S_O near the a-HfO2/monolayer MoS2 interface (distance to interface 2 = 5.5 Å, in a-HfO2, Hf coordination number 3) was studied in TASK (remark: one site in one model; shallow levels aren't counted; a more oxidized form may be more stable; its depth differs with its charge), where its stable charge with the Fermi level at the VBM of monolayer MoS2 equals 4 e and its stable charge with the Fermi level at the CBM of monolayer MoS2 equals 0.00 e. Within HSE06+D3(BJ), Mo_Si near the a-SiO2/monolayer MoS2 interface (distance to interface 2 = 6.9 Å, in a-SiO2, O coordination number 4) (remark: one site in one model; shallow levels aren't counted) is found to have a stable charge with the Fermi level at the VBM of monolayer MoS2 of 1 e and a stable charge with the Fermi level at the CBM of monolayer MoS2 of 0.00 e. a V_S–Cl complex near the a-Al2O3/1L-MoS2 interface (1.5 Å from interface 1 in monolayer MoS2) was studied in TASK (remark: one site in one model; shallow levels aren't counted), where its stable charge with the Fermi level at the VBM of monolayer MoS2 equals 1 e and its stable charge with the Fermi level at the CBM of monolayer MoS2 equals 0.00 e.